r2SCAN predicts that the (110) surface of TiNiCuAl (space group F-43m) (8.3 Å film) has a mean distance to the nearest neighbour of 2.480 Å, a distance between the film's outermost nuclei of 6.369 Å and a shortest distance between two atoms of 2.409 Å.